Relaxed structures from a DFT study of these cases:
- an O vacancy with added H near the interface of SiO2 on the polar faces of 4H-SiC (model 3)
- an O vacancy near the interface of SiO2 on the polar faces of 4H-SiC (model 3)

They can include metastable forms and reference structures, such as a clean host or a free molecule. Learned potentials proposed many of the starting structures, and made any amorphous part.

A periodic cell (C91H9O61Si119, charge -1), relaxed in r2SCAN:
280
Lattice="11.0972 0 0 -0.4268 11.089 0 -0.2774 0.1456 26.3739" pbc="T T T"
C 4.119 4.498 0.594
C 3.271 7.486 0.574
C 0.036 0.054 0.738
C 8.03 0.79 0.661
C 5.027 1.527 0.689
C 1.957 2.185 0.743
C 10.128 3.013 0.718
C 7.132 3.767 0.664
C 1.152 5.222 0.734
C 6.311 6.71 0.749
C 5.506 9.647 0.665
C 9.296 5.968 0.78
C 0.331 8.174 0.781
C 8.508 8.984 0.81
C 2.413 10.411 0.831
Si 3.714 2.754 1.226
Si 9.77 1.264 1.266
Si 6.736 2.03 1.299
Si 0.724 3.499 1.327
Si 8.846 4.244 1.311
Si 5.846 4.983 1.294
Si 2.864 5.741 1.255
Si 8.027 7.205 1.333
Si 5.01 7.942 1.288
Si 4.188 10.886 1.273
Si -0.107 6.457 1.358
Si 2.028 8.658 1.363
Si 10.228 9.447 1.398
Si 7.172 10.186 1.359
Si 1.623 0.545 1.611
C 9.73 1.276 3.191
C 6.727 2.022 3.189
C 3.722 2.761 3.156
C 0.747 3.498 3.22
C 8.854 4.236 3.205
C 5.858 4.98 3.184
C 2.884 5.73 3.168
C -0.097 6.459 3.241
C 8.017 7.216 3.219
C 5.009 7.941 3.187
C 7.165 10.163 3.23
C 4.169 10.888 3.189
C 2.04 8.665 3.251
C 10.177 9.425 3.274
C 1.614 0.543 3.401
Si 6.301 0.298 3.842
Si 8.44 2.509 3.831
Si 5.437 3.256 3.814
Si 2.459 4.001 3.822
Si 7.577 5.474 3.83
Si 4.583 6.215 3.825
Si 6.724 8.432 3.841
Si 3.344 1.048 3.88
Si 0.312 1.793 3.901
Si 10.565 4.736 3.855
Si 1.611 6.943 3.865
Si 9.727 7.696 3.873
Si 3.743 9.168 3.854
Si 0.768 9.886 3.94
Si 8.88 10.652 3.867
C 6.303 0.293 5.734
C 8.439 2.51 5.728
C 5.444 3.254 5.713
C 2.465 3.999 5.726
C 10.575 4.738 5.748
C 7.581 5.474 5.726
C 4.589 6.215 5.721
C 6.725 8.427 5.734
C 3.743 9.172 5.748
C 3.331 1.044 5.765
C 0.323 1.786 5.78
C 1.614 6.949 5.757
C 9.723 7.694 5.763
C 0.764 9.9 5.811
C 8.872 10.647 5.758
Si 5.868 4.982 6.348
Si 1.614 0.552 6.407
Si 9.716 1.284 6.385
Si 6.727 2.021 6.35
Si 3.744 2.772 6.37
Si 0.761 3.512 6.387
Si 8.867 4.241 6.357
Si 2.89 5.719 6.376
Si -0.092 6.462 6.389
Si 8.011 7.199 6.366
Si 5.018 7.935 6.369
Si 2.044 8.668 6.409
Si 10.147 9.414 6.412
Si 7.159 10.148 6.37
Si 4.175 10.893 6.383
C 6.726 2.016 8.23
C 3.737 2.77 8.249
C 8.877 4.245 8.236
C 5.867 4.983 8.231
C 8.018 7.2 8.246
C 1.61 0.553 8.298
C 9.722 1.279 8.257
C 0.766 3.511 8.273
C 2.887 5.721 8.264
C -0.084 6.471 8.276
C 5.016 7.932 8.254
C 2.041 8.673 8.293
C 10.149 9.419 8.299
C 7.161 10.14 8.255
C 4.167 10.89 8.261
Si 7.16 3.751 8.839
Si 10.993 0.058 8.939
Si 8.015 0.782 8.871
Si 5.008 1.534 8.879
Si 2.045 2.282 8.932
Si 10.154 3.001 8.886
Si 4.157 4.486 8.895
Si 1.186 5.234 8.924
Si 9.304 5.977 8.884
Si 6.312 6.709 8.87
Si 3.312 7.436 8.924
Si 0.335 8.194 8.948
Si 8.447 8.913 8.921
Si 5.449 9.656 8.888
Si 2.463 10.401 8.923
C 8.013 0.771 10.74
C 7.165 3.753 10.697
C 6.322 6.712 10.745
C -0.111 0.066 10.846
C 4.999 1.533 10.758
C 2.049 2.288 10.836
C 10.157 2.992 10.763
C 4.15 4.485 10.783
C 1.181 5.235 10.82
C 9.322 5.981 10.763
C 3.306 7.431 10.824
C 8.457 8.903 10.828
C 5.448 9.651 10.769
C 2.459 10.406 10.811
C 0.342 8.208 10.86
Si 6.727 2.02 11.292
Si 8.884 4.244 11.317
Si 5.877 4.983 11.315
Si 8.028 7.156 11.44
Si 5.028 7.918 11.396
Si 7.161 10.139 11.392
Si 4.174 10.892 11.403
Si 1.61 0.561 11.458
Si 9.679 1.298 11.456
Si 3.764 2.777 11.492
Si 0.746 3.51 11.455
Si 2.879 5.7 11.489
Si -0.08 6.475 11.469
Si 2.058 8.693 11.493
Si 10.151 9.435 11.515
C 6.722 2.001 13.098
C 8.91 4.256 13.13
C 5.862 4.99 13.128
C 1.617 0.582 13.327
C 0.72 3.521 13.335
C 5.039 7.888 13.265
C 7.149 10.116 13.262
C 4.195 10.887 13.284
C 9.626 1.311 13.385
C 2.878 5.685 13.424
C -0.057 6.489 13.375
C 8.034 7.112 13.361
C 2.091 8.716 13.417
C 3.798 2.782 13.457
C 10.154 9.459 13.461
Si 6.328 0.337 13.775
Si 6.75 8.358 13.843
Si 3.358 1.029 13.945
Si 0.271 1.799 13.939
Si 8.288 2.661 13.869
Si 5.645 3.301 13.898
Si 10.521 4.76 13.904
Si 7.544 5.265 13.887
Si 4.635 6.145 13.866
Si 1.659 6.99 14.03
Si 9.725 7.684 14.014
Si 3.86 9.164 13.972
Si 0.809 9.979 14.047
Si 8.788 10.667 14.003
Si 2.402 3.928 14.126
C 7.165 3.733 15.113
O 6.456 0.554 15.391
H 0.192 1.769 15.396
O 10.144 4.885 15.498
O 4.866 5.961 15.478
H 9.71 7.669 15.494
O 6.727 8.27 15.468
O 3.396 0.809 15.557
O 4.241 9.132 15.603
O 8.472 10.682 15.64
O 2.137 3.734 15.713
O 1.76 7.194 15.663
O 0.98 10.176 15.682
H 7.177 3.732 16.198
Si 5.569 8.747 16.497
Si 7.121 11.108 16.456
Si 2.277 0.185 16.562
O 1.384 1.367 17.131
Si 10.51 4.811 17.077
Si 4.717 6.061 17.076
Si 1.837 6.744 17.218
O 6.314 9.957 17.286
Si 1.659 3.028 17.416
O -0.061 3.351 17.405
O 7.914 1.213 17.459
O 0.579 5.835 17.486
O 3.192 5.949 17.511
O 5.265 7.533 17.515
O 5.509 4.865 17.8
O 2.633 10.578 17.797
O 9.318 5.476 17.997
O 1.777 7.865 18.391
Si 7.614 1.687 18.95
O 7.072 3.206 19
Si 5.738 4.103 19.201
Si 9.614 6.249 19.404
O 10.485 7.638 19.424
Si 2.544 10.539 19.403
O 6.53 0.71 19.678
O 4.526 3.147 19.657
Si 0.886 8.211 19.704
O 9.001 1.603 19.784
O 3.82 9.625 19.873
O 1.141 9.818 19.86
O 8.166 6.673 19.982
O 3.046 0.93 20.076
O 5.981 5.217 20.35
O 10.396 5.164 20.346
O 5.864 7.871 20.484
Si 3.839 2.174 20.752
Si 6.768 6.562 20.764
Si 4.761 8.943 20.996
O 1.342 7.598 21.154
Si 6.271 0.605 21.285
Si 9.048 1.687 21.386
O 5.007 1.52 21.683
O 5.581 10.154 21.719
O 2.929 3.047 21.762
O 9.413 3.18 21.844
Si 10.351 4.491 21.805
O 10.127 0.657 22.001
O 7.6 1.225 21.984
O 3.797 8.149 22.019
O 2.811 5.701 22.09
Si 2.465 7.276 22.272
O 0.694 4.154 22.433
O 7.113 6.421 22.352
Si 2.296 4.257 22.608
O 9.64 5.554 22.778
O 8.74 9.636 23.251
Si 8.25 6.007 23.41
Si 9.502 11.056 23.436
O 2.021 7.595 23.844
O -0.126 11.015 24.11
O 2.694 4.198 24.202
O 8.67 7.278 24.303
Si 8.061 8.74 24.415
O 9.035 0.828 24.465
O 7.74 4.931 24.48
O 6.454 8.621 24.52
O 5.266 4.112 24.605
O 7.156 2.437 24.655
O 3.963 9.112 24.676
O 5.96 11.108 24.659
O 4.087 6.405 24.752
Si 3.17 7.73 25.032
Si 3.909 4.821 25.096
Si 7.596 0.995 25.181
Si 6.753 3.881 25.183
Si 5.386 9.678 25.183
Si 0.822 0.391 25.556
O 1.362 1.966 25.696
O 8.547 9.436 25.785
O 1.747 10.548 25.78
H 4.756 1.656 25.964
H 9.885 3.182 25.993
H 0.821 5.361 26.009
H 6.053 6.854 26.027
H 9.053 6.129 26.065
H 0.053 8.331 26.057

A periodic cell (C91H9O61Si119, charge -1), relaxed in r2SCAN:
280
Lattice="11.0972 0 0 -0.4268 11.089 0 -0.2774 0.1456 26.3739" pbc="T T T"
C 4.123 4.498 0.6
C 3.275 7.485 0.578
C 0.041 0.053 0.737
C 8.034 0.79 0.66
C 5.031 1.526 0.69
C 1.962 2.184 0.743
C 10.132 3.012 0.717
C 7.135 3.765 0.664
C 1.157 5.221 0.735
C 6.315 6.71 0.748
C 5.51 9.646 0.666
C 9.3 5.967 0.778
C 0.336 8.173 0.781
C 8.513 8.984 0.811
C 2.417 10.41 0.83
Si 3.719 2.752 1.233
Si 9.775 1.264 1.269
Si 6.739 2.028 1.305
Si 0.729 3.497 1.33
Si 8.851 4.242 1.312
Si 5.852 4.983 1.3
Si 2.867 5.74 1.263
Si 8.033 7.204 1.335
Si 5.016 7.941 1.294
Si 4.191 10.885 1.278
Si -0.102 6.455 1.36
Si 2.032 8.658 1.369
Si 10.233 9.445 1.401
Si 7.177 10.185 1.363
Si 1.628 0.544 1.613
C 9.736 1.274 3.189
C 6.733 2.02 3.189
C 3.729 2.759 3.157
C 0.753 3.496 3.219
C 8.86 4.235 3.203
C 5.864 4.978 3.185
C 2.89 5.729 3.171
C -0.091 6.457 3.24
C 8.022 7.215 3.217
C 5.016 7.939 3.188
C 7.171 10.162 3.231
C 4.175 10.886 3.19
C 2.046 8.663 3.252
C 10.183 9.424 3.274
C 1.621 0.541 3.4
Si 6.308 0.297 3.847
Si 8.446 2.507 3.834
Si 5.444 3.253 3.819
Si 2.465 3.998 3.827
Si 7.582 5.473 3.832
Si 4.59 6.214 3.83
Si 6.731 8.431 3.846
Si 3.351 1.045 3.884
Si 0.318 1.79 3.904
Si 10.572 4.733 3.856
Si 1.616 6.941 3.869
Si 9.732 7.692 3.874
Si 3.75 9.167 3.859
Si 0.775 9.884 3.942
Si 8.886 10.651 3.87
C 6.312 0.292 5.737
C 8.447 2.507 5.728
C 5.455 3.251 5.715
C 2.473 3.995 5.726
C 10.582 4.733 5.745
C 7.586 5.473 5.722
C 4.597 6.213 5.723
C 6.733 8.427 5.737
C 3.751 9.17 5.75
C 3.34 1.04 5.765
C 0.331 1.782 5.779
C 1.621 6.946 5.757
C 9.729 7.688 5.758
C 0.772 9.897 5.809
C 8.879 10.644 5.757
Si 1.622 0.549 6.411
Si 9.724 1.281 6.391
Si 6.738 2.017 6.36
Si 3.755 2.768 6.373
Si 0.768 3.508 6.39
Si 8.872 4.24 6.355
Si 5.877 4.98 6.352
Si 2.897 5.715 6.379
Si -0.085 6.457 6.391
Si 8.018 7.196 6.368
Si 5.026 7.934 6.374
Si 2.052 8.665 6.411
Si 10.153 9.407 6.408
Si 7.169 10.149 6.379
Si 4.184 10.891 6.389
C 6.741 2.012 8.239
C 3.751 2.765 8.248
C 8.88 4.245 8.226
C 5.876 4.98 8.233
C 8.025 7.197 8.246
C 1.621 0.547 8.296
C 9.734 1.276 8.259
C 0.776 3.505 8.271
C 2.896 5.716 8.263
C -0.077 6.465 8.275
C 5.025 7.931 8.258
C 2.05 8.669 8.292
C 10.156 9.408 8.285
C 7.174 10.142 8.262
C 4.18 10.888 8.264
Si 7.17 3.747 8.845
Si 8.037 0.782 8.902
Si 5.024 1.531 8.886
Si 2.057 2.277 8.931
Si 10.156 3.004 8.883
Si 4.166 4.481 8.894
Si 1.193 5.226 8.93
Si 9.31 5.971 8.884
Si 6.321 6.707 8.872
Si 3.321 7.431 8.924
Si 0.343 8.189 8.942
Si 8.457 8.911 8.922
Si 5.464 9.657 8.896
Si 2.475 10.396 8.93
Si -0.522 11.132 8.933
C 10.145 3.023 10.741
C 7.171 3.752 10.706
C 6.33 6.709 10.747
C 8.062 0.781 10.773
C 5.023 1.529 10.769
C 2.08 2.286 10.824
C 4.16 4.481 10.784
C 1.188 5.216 10.818
C 9.325 5.98 10.766
C 3.319 7.424 10.825
C 8.466 8.898 10.83
C 5.469 9.651 10.779
C 2.473 10.403 10.81
C -0.522 11.108 10.812
C 0.353 8.197 10.853
Si 6.761 2.011 11.307
Si 8.886 4.244 11.322
Si 5.884 4.98 11.313
Si -0.067 6.464 11.449
Si 8.036 7.157 11.438
Si 5.039 7.919 11.392
Si 7.19 10.155 11.4
Si 4.183 10.886 11.401
Si 1.583 0.581 11.465
Si 9.822 1.332 11.524
Si 3.777 2.769 11.477
Si 0.728 3.443 11.472
Si 2.876 5.689 11.472
Si 2.069 8.692 11.476
Si 10.161 9.427 11.497
C 6.726 2.002 13.121
C 8.908 4.249 13.144
C 5.865 4.99 13.129
C 5.045 7.885 13.269
C 7.165 10.11 13.28
C 4.218 10.877 13.292
C 1.686 0.529 13.352
Si 0.286 1.782 13.369
C 0.735 3.586 13.386
C 2.884 5.679 13.43
C -0.055 6.502 13.358
C 8.038 7.112 13.366
C 2.102 8.695 13.41
C 9.584 1.314 13.54
C 3.799 2.777 13.473
C 10.162 9.465 13.455
Si 6.349 0.331 13.783
Si 6.755 8.356 13.847
Si 3.39 1.009 13.946
Si 8.283 2.659 13.92
Si 5.653 3.307 13.906
Si 10.513 4.791 13.887
Si 7.543 5.269 13.894
Si 4.641 6.145 13.858
Si 1.653 6.981 14.015
Si 9.73 7.693 14
Si 3.864 9.156 13.966
Si 0.82 9.948 14.025
Si 2.412 3.935 14.076
Si 8.792 10.653 14.051
C 7.151 3.763 15.133
O 6.466 0.528 15.407
O 10.118 4.997 15.488
O 4.827 5.952 15.483
H 9.725 7.685 15.483
O 6.706 8.251 15.478
O 3.424 0.807 15.578
O 4.214 9.118 15.615
O 2.143 3.712 15.719
O 1.718 7.149 15.669
O 1.004 10.09 15.676
O 8.471 10.59 15.697
H 7.159 3.759 16.218
Si 2.256 0.149 16.483
Si 5.549 8.735 16.498
Si 7.12 11.068 16.472
O 1.242 1.359 16.824
Si 1.422 2.958 16.998
Si 10.456 4.898 17.047
Si 4.695 6.056 17.075
Si 1.821 6.743 17.225
O -0.14 3.383 17.282
O 6.285 9.937 17.31
O 7.915 1.182 17.476
O 0.609 5.769 17.546
O 3.167 5.926 17.53
O 5.232 7.524 17.525
O 5.469 4.85 17.806
O 2.51 10.694 17.837
O 9.291 5.514 18.003
H 2.243 3.267 18.168
O 1.744 7.875 18.389
Si 7.597 1.675 18.953
O 7.032 3.189 19.004
Si 5.708 4.096 19.206
Si 9.584 6.259 19.431
O 10.461 7.639 19.438
Si 2.497 10.567 19.436
O 6.514 0.704 19.688
O 4.467 3.152 19.651
Si 0.865 8.208 19.719
O 8.985 1.622 19.793
O 3.793 9.66 19.857
O 1.114 9.815 19.894
O 8.135 6.673 20
O 2.995 0.958 20.116
O 10.369 5.146 20.335
O 5.954 5.209 20.355
O 5.822 7.867 20.475
Si 3.826 2.183 20.789
Si 6.729 6.563 20.775
Si 4.73 8.956 20.982
O 1.317 7.578 21.158
Si 6.263 0.604 21.295
Si 9.04 1.685 21.398
O 5.006 1.532 21.692
O 5.555 10.155 21.714
O 2.912 3.064 21.779
Si 10.33 4.498 21.812
O 9.413 3.174 21.862
O 10.119 0.649 21.997
O 7.59 1.222 21.989
O 3.757 8.174 21.999
O 2.809 5.71 22.095
Si 2.446 7.282 22.284
O 0.681 4.185 22.434
O 7.07 6.427 22.36
Si 2.283 4.277 22.634
O 9.601 5.574 22.748
O 8.745 9.633 23.25
Si 8.219 6.013 23.412
Si 9.504 11.054 23.442
O 2.014 7.599 23.852
O -0.122 11.024 24.106
O 2.681 4.21 24.218
O 8.655 7.278 24.299
Si 8.057 8.744 24.418
O 9.029 0.83 24.456
O 7.728 4.924 24.47
O 6.451 8.627 24.512
O 5.258 4.109 24.603
O 7.15 2.434 24.651
O 4.081 6.406 24.747
O 3.963 9.11 24.671
O 5.957 11.109 24.656
Si 3.17 7.732 25.044
Si 3.909 4.825 25.111
Si 7.593 0.995 25.185
Si 6.745 3.876 25.188
Si 5.384 9.679 25.187
Si 0.827 0.391 25.559
O 1.369 1.965 25.693
O 8.547 9.438 25.783
O 1.75 10.546 25.777
H 4.759 1.654 25.965
H 9.89 3.18 25.993
H 0.829 5.359 26.01
H 6.056 6.852 26.027
H 9.059 6.127 26.063
H 0.059 8.331 26.057

A periodic cell (C91H9O61Si119, net moment 1 μB), relaxed in r2SCAN:
280
Lattice="11.0972 0 0 -0.4268 11.089 0 -0.2774 0.1456 26.3739" pbc="T T T"
C 4.121 4.497 0.597
C 3.272 7.485 0.579
C 0.038 0.052 0.739
C 8.031 0.789 0.662
C 5.029 1.526 0.691
C 1.959 2.184 0.745
C 10.13 3.012 0.72
C 7.135 3.766 0.664
C 1.154 5.221 0.737
C 5.507 9.646 0.667
C 9.298 5.967 0.782
C 6.312 6.709 0.75
C 0.333 8.173 0.783
C 8.51 8.983 0.813
C 2.415 10.41 0.833
Si 3.716 2.752 1.228
Si 9.772 1.263 1.266
Si 6.738 2.028 1.3
Si 0.726 3.497 1.328
Si 8.849 4.242 1.311
Si 5.85 4.982 1.295
Si 2.865 5.739 1.258
Si 8.03 7.203 1.335
Si 5.012 7.941 1.291
Si 4.189 10.885 1.274
Si -0.105 6.456 1.359
Si 2.029 8.657 1.366
Si 10.23 9.446 1.399
Si 7.174 10.184 1.36
Si 1.625 0.544 1.612
C 9.732 1.274 3.193
C 6.73 2.021 3.191
C 3.725 2.759 3.158
C 0.75 3.496 3.222
C 8.857 4.235 3.207
C 5.862 4.978 3.187
C 2.887 5.728 3.171
C -0.095 6.457 3.244
C 8.019 7.214 3.222
C 5.012 7.939 3.189
C 7.168 10.162 3.233
C 4.172 10.887 3.191
C 2.042 8.664 3.254
C 10.18 9.424 3.277
C 1.617 0.542 3.403
Si 6.304 0.297 3.842
Si 8.443 2.507 3.831
Si 5.44 3.254 3.814
Si 2.462 3.999 3.822
Si 7.58 5.473 3.831
Si 4.587 6.213 3.825
Si 6.727 8.431 3.841
Si 3.347 1.046 3.88
Si 0.314 1.791 3.901
Si 10.568 4.734 3.854
Si 1.614 6.942 3.865
Si 9.729 7.694 3.873
Si 3.746 9.167 3.854
Si 0.771 9.884 3.94
Si 8.882 10.651 3.867
C 6.307 0.292 5.737
C 8.443 2.508 5.732
C 5.449 3.252 5.716
C 2.468 3.996 5.729
C 7.585 5.471 5.729
C 4.593 6.213 5.723
C 6.728 8.426 5.737
C 3.335 1.042 5.768
C 0.326 1.784 5.782
C 10.578 4.735 5.75
C 1.618 6.947 5.759
C 9.726 7.692 5.765
C 3.747 9.17 5.751
C 0.767 9.898 5.814
C 8.875 10.645 5.761
Si 5.872 4.98 6.347
Si 1.617 0.55 6.405
Si 9.72 1.282 6.384
Si 6.731 2.018 6.35
Si 3.748 2.77 6.369
Si 0.764 3.51 6.385
Si 8.871 4.239 6.356
Si 2.894 5.717 6.373
Si -0.088 6.461 6.386
Si 8.014 7.197 6.364
Si 5.022 7.933 6.368
Si 2.049 8.666 6.406
Si 10.15 9.413 6.41
Si 7.163 10.147 6.369
Si 4.179 10.891 6.381
C 6.731 2.013 8.235
C 8.881 4.242 8.24
C 5.872 4.98 8.234
C 8.022 7.198 8.248
C 1.614 0.551 8.301
C 9.726 1.277 8.262
C 3.742 2.767 8.253
C 0.77 3.508 8.276
C 2.892 5.718 8.265
C -0.081 6.47 8.277
C 5.02 7.93 8.257
C 2.046 8.67 8.294
C 10.153 9.418 8.301
C 7.166 10.139 8.259
C 4.173 10.888 8.264
Si 7.164 3.748 8.838
Si 10.997 0.056 8.937
Si 8.021 0.78 8.873
Si 5.014 1.532 8.877
Si 2.049 2.28 8.927
Si 10.158 2.998 8.885
Si 4.162 4.484 8.89
Si 1.19 5.232 8.916
Si 9.307 5.975 8.88
Si 6.317 6.707 8.868
Si 3.318 7.433 8.919
Si 0.339 8.193 8.941
Si 8.451 8.911 8.919
Si 5.455 9.654 8.887
Si 2.469 10.397 8.918
C 7.169 3.75 10.701
C 6.326 6.71 10.747
C 8.022 0.77 10.752
C 5.006 1.53 10.763
C 2.053 2.286 10.841
C 10.161 2.989 10.771
C 4.155 4.483 10.785
C 1.186 5.234 10.818
C 9.325 5.979 10.764
C 3.312 7.426 10.827
C 8.462 8.9 10.831
C 5.455 9.647 10.773
C 2.467 10.4 10.811
C -0.105 0.064 10.852
C 0.346 8.209 10.857
Si 6.734 2.018 11.295
Si 8.886 4.243 11.313
Si 5.883 4.981 11.313
Si 1.617 0.556 11.448
Si 0.748 3.508 11.442
Si 8.032 7.155 11.437
Si 5.034 7.916 11.393
Si 7.168 10.136 11.394
Si 4.182 10.886 11.399
Si 9.69 1.296 11.464
Si 3.771 2.774 11.479
Si 2.883 5.698 11.477
Si -0.077 6.478 11.454
Si 2.063 8.688 11.484
Si 10.154 9.433 11.508
C 6.73 1.999 13.106
C 8.91 4.253 13.132
C 5.865 4.987 13.13
C 1.635 0.567 13.326
C 0.723 3.529 13.341
C 5.042 7.884 13.268
C 7.157 10.113 13.27
C 4.206 10.88 13.285
C 9.635 1.311 13.426
C 2.879 5.679 13.436
C -0.054 6.496 13.36
C 8.037 7.11 13.366
C 2.097 8.706 13.415
C 3.802 2.777 13.464
C 10.157 9.458 13.46
Si 6.338 0.333 13.78
Si 6.753 8.355 13.848
Si 3.375 1.015 13.933
Si 0.295 1.788 13.923
Si 8.292 2.662 13.881
Si 5.658 3.302 13.901
Si 10.514 4.78 13.878
Si 7.547 5.269 13.887
Si 4.643 6.144 13.868
Si 1.652 6.987 14.026
Si 9.727 7.685 14.009
Si 3.865 9.158 13.97
Si 0.811 9.96 14.029
Si 8.792 10.658 14.02
Si 2.411 3.926 14.066
C 7.172 3.739 15.121
O 6.46 0.551 15.398
O 10.139 4.961 15.478
O 4.856 5.951 15.483
H 9.722 7.676 15.49
O 6.718 8.262 15.475
O 3.408 0.811 15.557
O 4.228 9.13 15.609
O 2.124 3.693 15.698
O 1.719 7.165 15.671
O 0.994 10.137 15.673
O 8.473 10.668 15.657
H 7.176 3.739 16.206
Si 2.29 0.143 16.52
Si 5.561 8.747 16.5
Si 7.12 11.102 16.466
O 1.348 1.359 16.998
Si 1.442 2.974 17.034
Si 10.465 4.877 17.048
Si 4.715 6.061 17.079
Si 1.831 6.736 17.226
O -0.136 3.36 17.285
O 6.304 9.954 17.293
O 7.915 1.209 17.469
O 0.629 5.744 17.519
O 3.183 5.922 17.505
O 5.243 7.534 17.52
O 5.492 4.856 17.805
O 2.587 10.618 17.814
O 9.305 5.51 17.991
H 2.258 3.399 18.168
O 1.752 7.855 18.391
Si 7.605 1.68 18.961
O 7.044 3.195 19.011
Si 5.717 4.098 19.211
Si 9.592 6.25 19.43
O 10.471 7.63 19.429
Si 2.523 10.547 19.425
O 4.475 3.149 19.633
O 6.523 0.699 19.682
Si 0.87 8.207 19.718
O 8.994 1.618 19.792
O 3.805 9.641 19.875
O 1.123 9.815 19.862
O 8.14 6.655 19.993
O 3.012 0.954 20.07
O 10.381 5.136 20.327
O 5.95 5.21 20.359
O 5.841 7.865 20.481
Si 3.83 2.176 20.768
Si 6.74 6.556 20.782
Si 4.746 8.944 21
O 1.327 7.592 21.159
Si 6.268 0.598 21.292
Si 9.042 1.686 21.4
O 5.003 1.522 21.676
O 5.568 10.152 21.721
O 2.913 3.058 21.756
Si 10.338 4.492 21.81
O 9.406 3.178 21.858
O 10.12 0.651 22
O 7.59 1.226 21.985
O 3.775 8.155 22.013
O 2.8 5.704 22.089
Si 2.451 7.277 22.287
O 0.685 4.164 22.431
O 7.085 6.416 22.363
Si 2.287 4.264 22.623
O 9.621 5.58 22.743
O 8.742 9.631 23.253
Si 8.237 6.007 23.414
Si 9.502 11.052 23.443
O 2.011 7.597 23.852
O -0.124 11.019 24.109
O 2.695 4.196 24.206
O 8.66 7.274 24.306
Si 8.058 8.739 24.419
O 9.03 0.829 24.46
O 7.756 4.91 24.471
O 6.451 8.619 24.518
O 5.271 4.125 24.6
O 7.143 2.43 24.655
O 4.077 6.406 24.748
O 3.96 9.11 24.674
O 5.958 11.104 24.657
Si 3.166 7.732 25.042
Si 3.912 4.823 25.102
Si 7.592 0.991 25.184
Si 6.754 3.877 25.184
Si 5.383 9.675 25.185
Si 0.825 0.39 25.558
O 1.366 1.965 25.697
O 8.545 9.435 25.787
O 1.748 10.545 25.781
H 4.758 1.654 25.966
H 9.887 3.18 25.995
H 0.823 5.36 26.011
H 6.054 6.853 26.029
H 9.056 6.127 26.067
H 0.055 8.33 26.059
